Calculated properties

Rb2CaZn2Se4(010) surface (No. 12), 4.1 Å thin film by HSE06 → specific surface energy 0.29 J/m^2
Hf3Zr2Mn(100) surface (No. 65), 4.9 Å thin film by PBEsol → specific surface energy 1.61 J/m^2
Cd3ZnSTe3(11-20) surface (No. 160), 6.6 Å thin film by PBEsol → specific surface energy 0.29 J/m^2
Hf2NiCu3Ga2 (P3m1), (11-20) surface, 10.3 Å film by MACE-MPA-0 (machine-learned potential) → specific surface energy 1.57 J/m^2
Ti2Ga5(100) surface (No. 127), 4.5 Å thin film by PET-OMat-S (machine-learned potential) → specific surface energy 1.45 J/m^2
Rb2NiH4(100) surface (No. 139), 5.9 Å thin film by r2SCAN → specific surface energy 0.23 J/m^2
CaBiO2I(100) surface (No. 107), 4.0 Å thin film by optB86b-vdW (remark: doubtful: it includes the strain energy of another functional's geometry) → specific surface energy 0.62 J/m^2
FeCo2 (C2/m), (001) surface, 15.8 Å film by HSE06 (remark: doubtful: it includes the strain energy of another functional's geometry) → specific surface energy 2.66 J/m^2
InGa3AlP5(010) surface (No. 8), 3.9 Å thin film by r2SCAN+D4 → specific surface energy 0.81 J/m^2
Ir5Co(10-10) surface (No. 189), 4.0 Å thin film by PBEsol (remark: not the ground state) → specific surface energy 3.24 J/m^2
BaLa8Ir4 (C2/m), (110) surface, 12.3 Å film by r2SCAN (remark: doubtful: it includes the strain energy of another functional's geometry) → specific surface energy 0.85 J/m^2
AgCu7(110) surface (No. 123), 5.5 Å thin film by EAM (force field) → specific surface energy 1.24 J/m^2
Zn2GaNO2(100) surface (No. 36), 14.4 Å thin film by r2SCAN+D4 → specific surface energy 1.14 J/m^2
Ta5W2 (R-3m), (0001) surface, 19.5 Å film by BEEF-vdW (remark: doubtful: it includes the strain energy of another functional's geometry) → specific surface energy 3.33 J/m^2
MoPt4(100) surface (No. 87), 15.5 Å thin film by PET-OMat-S (machine-learned potential) → specific surface energy 2.40 J/m^2
Rb2TeAt6(101) surface (No. 87), 13.5 Å thin film by MS1 (remark: doubtful: it includes the strain energy of another functional's geometry) → specific surface energy 0.05 J/m^2